Computed values

Task: estimate the HSE06 on r²SCAN geometries result for a Zn atom (bonded to 4 O; 3.97 Å from the defect) at an O vacancy holding one H (charge -1; as H on metal; the missing O was bonded to 1 Ga and 3 Zn; nearest metals Zn at 1.5 Å, Ga at 1.7 Å, Zn at 2.0 Å, Zn at 2.3 Å and Ga at 3.4 Å) in amorphous In-Ga-Zn oxide (In:Ga:Zn = 1:3:6) (remark: such values missed their lab check; a learned potential made the glass; metals trap two of the electrons, and in HSE06 such forms are almost never as stable as charge +1).
Answer: ⁶⁷Zn quadrupole coupling constant (C_Q) 23.8 MHz

Q: What does ωB97M-V//ωB97X-D3(BJ) give for ligand-anion loss from Pt(OH)(acac) by dissociative electron attachment in the gas phase, forming acac⁻ and neutral Pt(OH) (acac: acetylacetonato) (remark: not checked against measurements)?
A: The thermochemical onset at 0 K is 0.70 eV.

Task: estimate the ωB97X-D3(BJ) result for gaseous Hf(OMe)4(thf)⁺ (doublet, cation of: tetramethoxo(tetrahydrofuran)hafnium).
Answer: net Hirshfeld charge on the Hf atom 0.82 e, lowest charge on any coordinated methoxy group from Hirshfeld population analysis -0.16 e, highest Hirshfeld charge on a methoxy ligand 0.28 e, Hirshfeld fragment charge, THF 0.40 e, Hf Hirshfeld spin population 0.00 and lowest Hirshfeld spin population on any one OMe ligand 0.00

Q: What does DFT-HSE06 give for Nb at the Hf position (NbHf) in monoclinic HfO2 [P21/c, no. 14] (most stable configuration of each charge state) (remark: the supercell may bias an open shell's anisotropy; not checked against measurements)?
A: The slope of the defect formation energy versus biaxial strain in the (001) plane (tensile positive) for charge state 0 is 40 meV/% and the strain coefficient of the formation energy for uniaxial stress along [100], tension positive, charge state q = 0 is 10 meV/%.

Q: What does DFT-r2SCAN give for Hf at the Al position (HfAl) in theta-Al2O3 (Al sublattice position coordinated by 6 O atoms, mean separation 1.93 Å, total spin magnetization 0 μB (charge state +1), 1 μB (charge state 0)) (remark: from an extrapolated curve; such barriers missed their lab check, and real ones can be far lower)?
A: The classical activation energy for electron capture at charge +1, from the CC diagram is 0.07 eV, the ΔEb for e⁻ capture (Marcus), initial charge state +1 is 0.09 eV and the Eb (Marcus), hole capture, q = 0 is 1.67 eV.

Task: estimate the optB86b-vdW on r²SCAN geometries result for W at the Ta position (WTa) in Ta4N5 [I4/m, no. 87] (remark: not checked against measurements).
Answer: dissolution energy of W with elemental bulk W and Ta as reference states 2.11 eV

Q: What does CCSD(T)//ωB97X-D3(BJ) give for the gas-phase dissociation Ni(MeCp)H → Ni(MeCp) + H (remark: not checked against measurements)?
A: The D_0 is 2.83 eV.

Q: What does r²SCAN ΔSCF give for an O atom (neighbours Zn at 1.96 Å (which has 5 O), Zn at 1.99 Å (4 O), Zn at 2.00 Å (4 O), In at 2.21 Å (6 O)) in a-InGaZnO4 (cooling rate 3 K/ps) (quenched, defect-free, sample ID 6) (remark: not checked against measurements; a learned potential made the glass)?
A: The O 1s chemical shift in binding energy, referenced to the average of all O sites in the defect-free film is -0.37 eV.

Q: What does TASK on r²SCAN geometries give for Sn-substituted InSb (F-43m, 1.56% Sn occupancy on the In site, 2.3×10²⁰ cm⁻³) (periodic impurity array (q = 0), undoped r2SCAN+rVV10 latt. params., w/o SOC) (remark: the same calculation in HSE06 missed its lab check)?
A: The optical band gap widening of the undoped host with the same number of electrons in the rigid-band model is 0.963 eV, the rigid-band electron optical effective mass of the undoped host at equal carrier density is 0.175 m_0 and the unscreened plasma energy Ep for an equal density of conduction electrons in the frozen band structure of the undoped crystal is 1.33 eV.

Q: What does ωB97M-V/SMD//B3LYP-D4 with no outer waters give for the aqueous [Ge(C3H2O4)2(OH)(H2O)]⁻ ion (octahedral, singlet, ligand bound by 4 carboxyl O; ligand, in any protonation state: malonate)?
A: The minimum WBI of the Ge–O bonds to the ligand's carboxyl donor atoms is 0.51, the highest Wiberg bond index for coordination of the ligand's carboxyl oxygen to germanium is 0.52, the Wiberg bond index (WBI) between Ge and the hydroxo ligand is 0.70 and the Wiberg bond order between Ge and coordinated water is 0.35.

Task: estimate the PBEsol on rescaled r²SCAN geometries result for C at an interstitial site (C_i) in TaSi2 [P6222, no. 180] (energetically preferred site, C with 2 Si and 1 Ta neighbors, CH4 as the C source, H2 released) (remark: not checked against measurements).
Answer: solution energy without ZPE correction 4.75 eV and impurity solution energy after r2SCAN zero-point correction 4.23 eV

Task: estimate the ωB97M-V//ωB97X-D3(BJ) result for the gas-phase dissociative electron attachment e⁻ + NbCl4(NHtBu) → NbCl4⁻ + NHtBu (remark: not checked against measurements).
Answer: thermochemical onset at 0 K -0.14 eV

Q: What does DFT-HSE06 give for Sn at the Bi position (SnBi) in rhombohedral Bi2Te3 (remark: a further charge may be stable; this method missed its lab check)?
A: The most positive stable charge state is 0.00 e and the lowest stable defect charge state is -1 e.

Q: What does RPBE on rescaled r²SCAN geometries give for a free-standing 0.83 nm diameter [100] nanowire of AuAl2 [Fm-3m] (18 atoms per repeat, as Al12Au6) (remark: this method missed its lab check on elements' work functions)?
A: The work function is 4.07 eV.

Task: estimate the PBEsol on rescaled r²SCAN geometries result for B trapped at a vacancy of Ta in TaN [P-62m] (the lowest of the inequivalent Ta sites, B next to 2 N) (remark: not checked against measurements; includes the vacancy's move to another kind of site).
Answer: binding energy Eb between the vacancy and the B interstitial (zero-point vibrations omitted, positive if binding is favourable) 2.66 eV and B–vacancy binding energy (relative to interstitial B, positive for attraction, with r2SCAN ZPE correction) 2.68 eV

Task: estimate the optB88-vdW//rev-vdW-DF2 result for CHOH on N(CH3)2-precovered Mo(110) (2.7 N(CH3)2/nm²) (A = 1.12 nm²) (remark: the same calculation in rev-vdW-DF2 missed its lab check on clean surfaces).
Answer: reaction energy to form it from the gases CH4, H2O and H2 0.97 eV

Q: What does BEEF-vdW on rev-vdW-DF2 geometries give for an ordered monolayer of the carboxylic acid C13H26O2 (R-COOH → RCOO* + H*, R = dodecyl, H* on a surface anion) on adsorbate-free rutile-type GeO2(110) (Γ = 3.74 molecules nm⁻², 2/cell) (remark: not checked against measurements; sensitive to the slab's thickness)?
A: The energy of reaction per attached molecule starting from the unfunctionalised substrate and the gas (negative if downhill) is -2.31 eV.

Task: estimate the r²SCAN+rVV10//rev-vdW-DF2 result for SiH2N(CH3)2 adsorbed on Si-terminated C54-TiSi2(111) precovered with 8.8 Si per nm² (1.36 nm² cell) (remark: the same calculation in rev-vdW-DF2 missed its lab check on clean surfaces).
Answer: E_f (vs. CH4(g), NH3(g), SiH4(g), H2(g)) 0.88 eV and shift in adsorption energy vs. the clean surface (positive if weaker) 0.29 eV

Q: What does HSE06 on r²SCAN geometries give for a Zn atom (bonded to 5 O; to 4 O without the defect; 3.44 Å from the defect) at an O vacancy (charge +2; the missing O was bonded to 2 In and 2 Zn; nearest metals Zn at 2.2 Å, In at 2.5 Å, Zn at 2.6 Å, In at 2.6 Å and Zn at 3.3 Å) in amorphous indium zinc oxide with an atomic In:Zn ratio of 1:2 (remark: such values missed their lab check; a learned potential made the glass)?
A: The ⁶⁷Zn quadrupole coupling constant (C_Q) is -7.9 MHz.

Q: What does PBEsol on HSE06 geometries give for a Si vacancy (charge +2; 2.2 Å into the 4H-SiC from the interface; nearest its centre are C at 0.5 Å, C at 1.6 Å and C at 1.6 Å) in a stack of SiO2 layer on the 4H-SiC(11-20) surface (remark: atoms' shifts narrowly missed their lab check; one small model of the interface; includes a wider rearrangement of the stack; atoms move off their sites)?
A: The initial-state C 1s XPS shift produced by the defect at a single atomic site 0.5 Å from its center is 4.45 eV, the defect-induced C 1s core-level binding energy shift (initial-state approximation, single atom at 1.6 Å from the defect centre, lower-valued of 2 groups there) is 1.84 eV, the defect-induced C 1s XPS binding energy shift in the initial-state approximation for the one atom of the higher-valued of 2 types located 1.6 Å from the center of the defect is 2.03 eV, the initial-state C 1s XPS shift produced by the defect at a single atomic site 1.7 Å from its center is 1.95 eV, the initial-state O 1s XPS shift produced by the defect at a single atomic site 2.3 Å from its center is 2.64 eV and the initial-state Si 2p XPS shift produced by the defect at a single atomic site 2.9 Å from its center is 1.19 eV.

Task: estimate the r²SCAN on PBEsol geometries result for randomly placed Cu atoms on Si sites in NiSi2 [Fm-3m, no. 225] (c = 5.8/100 per lattice site, or 9% relative to Si sites only).
Answer: density of states at the Fermi level 0.18 states/(eV atom)

Task: estimate the HSE06 ΔSCF on r²SCAN geometries result for the complex formed by Zr at the Ga position and Zn at the Ga position (ZrGa–ZnGa) in monoclinic Ga2O3 (charge 0, on the Ga site with 6 O at 1.94 to 2.07 Å, atom: Zn with 6 O at 1.99 to 2.29 Å, part of the defect) (remark: such values missed their lab check, which had only other elements).
Answer: ΔEB(Zn 2p) relative to Zn_Ga (q = -1) 0.59 eV

Task: estimate the DFT-r2SCAN result for interstitial B atom in the vicinity of the SiO2/Si3N4 interface (1.1 Å into the amorphous Si3N4 from interface 2, bonded to 1 N + 2 O at charge +3, bonded to 1 N + 1 O + 1 Si at charge -1, Fermi level at the VBM of amorphous Si3N4, against α-rhombohedral B) (remark: one site in one model; includes a wider rearrangement of the stack; its rebonding leaves an atom further out short of a bond; the defect moves or rebonds away from this site; not checked against measurements).
Answer: ΔEf, charge state +2 0.85 eV

Task: estimate the rev-vdW-DF2 result for the reaction Si3H8* → SiH3SiH2SiH2* + H* on Si-terminated MnP-type RhSi(011) (axes b < a < c) precovered with 4.4 CH2CHCH2 per nm² (A = 1.58 nm²) (remark: not checked against measurements; a bond is so stretched that an adsorbate may be little more than its pieces; the layer rearranges into a higher form than its reference, and a lower one may exist).
Answer: reaction energy E_rxn, non-interacting separate adsorbates -1.40 eV

Q: What does PBEsol at r²SCAN's lattice give for the complex formed by a N monovacancy and C at the N position (VN–CN) in c-BN (charge +1, Cs symmetry, local vibrational mode: the only one, mainly a stretch of B-C) (remark: may lie within the host's longitudinal optical band)?
A: The harmonic frequency ω is 1331 1/cm.

Task: estimate the LAK on r²SCAN geometries result for an O atom (bonded to 4 In; to 3 In without the defect; 1.98 Å from the defect) at interstitial H (charge -1; as a hydroxyl; nearest metals Ga at 2.4 Å, In at 2.5 Å, In at 2.7 Å, In at 2.9 Å and In at 3.0 Å) in amorphous indium gallium oxide with an atomic In:Ga ratio of 2:1 (remark: such values missed their lab check; a learned potential made the glass; the structure isn't a minimum in HSE06; it may ionize in a larger cell; metals trap two of the electrons, and in HSE06 such forms are almost never as stable as charge +1).
Answer: ¹⁷O quadrupole coupling C_Q (eQV_zz/h) 3.16 MHz

Q: What does r²SCAN+rVV10 with HSE06 band edges give for interstitial C in Bi3SbTe6 [R-3m] (an ordered alloy) (remark: a lower state may be missing; spin-orbit coupling matters here, and is left out; a charge may not be stable; this method missed its lab check)?
A: The transition level ε(+4/+1) measured from the VBM is 0.14 eV and the transition level ε(+4/+1) measured down from the CBM is 0.55 eV.

Task: estimate the r²SCAN molecular dynamics result for the recoil ejection of Pt from the surface of uncovered Pt(100) substrate (one recoil event of 7.418 eV, momentum normal to the surface and toward the vacuum, outermost Pt held to the surface by 8 Pt–Pt bonds, 1.23 nm² cell at 0 K).
Answer: local magnetic moment in the atomic spheres of the Pt at 21.64 fs 0.00 μB, local magnetic moment in the atomic spheres of the Pt at 39.55 fs 0.00 μB, local magnetic moment in the atomic spheres of the Pt at 63.12 fs 0.00 μB, local magnetic moment in the atomic spheres of the Pt at 85.58 fs 0.58 μB, local magnetic moment in the atomic spheres of the Pt at 118.26 fs 0.87 μB and local magnetic moment in the atomic spheres of the Pt at 160.26 fs 0.98 μB

Q: What does a mean-field microkinetic model on optB88-vdW//rev-vdW-DF2 (worse than guessing on published processes) give for thermal ALD of W on W(110) from WH2Cp2, then O2, then CH3OH (doses: 10 Pa for 2 s then 100 Pa for 10 s then 100 Pa for 10 s, with 5 s purges) (remark: this model missed its lab check; the precursor already loosens a ligand as it lands; the model has no sink for the precursor's carbon, so any that stays limits growth; saturation is unsure, as dense layers rebuild the surface; no growth of W, with solid W17O47 favoured; that may be false, as this functional puts deposition too far uphill)?
A: The net W deposition per ALD cycle at 100 °C is 0.00 atoms/nm².

Task: estimate the DFT-r2SCAN result for the complex formed by a substitutional Se impurity and a substitutional Ga impurity (SeSi–GaSi) in diamond cubic Si (spin-polarized, total moment 0 μB at charge state +1 and 1 μB at charge state 0) (remark: depends on the cell's size; from an extrapolated curve; such barriers missed their lab check, and real ones can be far lower).
Answer: classical activation energy for electron capture at charge +1, from the CC diagram 0.24 eV

Task: estimate the rev-vdW-DF2 result for the band of the wag of SiH2 bonded to two Si (mixed with the twist of SiH2 bonded to two Si; rock of SiH3 bonded to Si; one mode per cell) at the reacting site after the step Si2H6(g) → Si2H5* + H* (at the two atoms of one dimer (bare Si and bare Si)) on adsorbate-free Si0.5Ge0.5(001)-2×1 (simulation cell of 2.5 nm²) (remark: not checked against measurements; the product may have lower forms).
Answer: IR intensity per cell from the dynamic dipole normal to the surface 10 km/mol

Task: estimate the rev-vdW-DF2 result for Rh(hfac)(CO)2 adsorbed on Rh(111) precovered with 4.5 C2H5 per nm² (1.57 nm² cell, hfac: hexafluoroacetylacetonate).
Answer: minimum Rh(ads)-Rh(surf) bond distance 2.70 Å, closest C(ads)–Rh(surf) contact 1.92 Å, longest Rh–C bond in the adsorbed species 2.03 Å, longest C–O bond in the adsorbed species 1.27 Å, rhodium–oxygen bond length in the adsorbate 2.12 Å and longest C-C bond length in the adsorbate 1.55 Å